a free-standing (010) film of 6 cation layers cut from antipolar orthorhombic (Pbca) ZrO2, indexed on a 10.1 × 5.3 × 5.1 Å cell, in-plane lattice relaxed, with areas as cut, bare by r2SCAN+rVV10 (remark: not checked against measurements) -> d_1,2 (cation layers numbered from the surface, mean of both surfaces) 2.508 angstrom, d_2,3 (cation layers numbered from the surface, mean of both surfaces) 2.625 angstrom, d_3,4 (cation layers numbered from the surface, mean of both surfaces) 2.621 angstrom
freestanding (001)-oriented nonpolar Pbcn Hf0.5Zr0.5O2 thin film with a thickness of 5 cation layers, Miller indices referred to a 5.0 × 5.7 × 5.2 Å cell, alternating Hf and Zr planes, clean surface by r2SCAN+rVV10 (remark: not checked against measurements) -> d_1,2 (cation layers numbered from the surface, mean of both surfaces) 2.577 angstrom, d_2,3 (cation layers numbered from the surface, mean of both surfaces) 2.621 angstrom
a free-standing (100) film of 7 cation layers cut from antipolar orthorhombic (Pbca) HfO2, indexed on a 10.0 × 5.2 × 5.0 Å cell, bare by r2SCAN+rVV10 (remark: not checked against measurements) -> interlayer separation Δz between cation planes 1 and 2 (plane 1 on the higher-vacuum-level side) 2.247 angstrom, interlayer separation Δz between cation planes 2 and 3 (plane 1 on the higher-vacuum-level side) 2.692 angstrom, interlayer separation Δz between cation planes 3 and 4 (plane 1 on the higher-vacuum-level side) 2.297 angstrom, interlayer separation Δz between cation planes 4 and 5 (plane 1 on the higher-vacuum-level side) 2.688 angstrom, interlayer separation Δz between cation planes 5 and 6 (plane 1 on the higher-vacuum-level side) 2.276 angstrom, interlayer separation Δz between cation planes 6 and 7 (plane 1 on the higher-vacuum-level side) 2.824 angstrom
a free-standing (112) film of 6 cation layers cut from anatase (I41/amd) TiO2, with 1 × (3 O replaced by 2 N) on each face per 29 Å² cell by r2SCAN+rVV10 (remark: not checked against measurements) -> d_1,2 (cation layers numbered from the surface, mean of both surfaces) 1.699 angstrom, d_2,3 (cation layers numbered from the surface, mean of both surfaces) 2.359 angstrom, d_3,4 (cation layers numbered from the surface, mean of both surfaces) 2.307 angstrom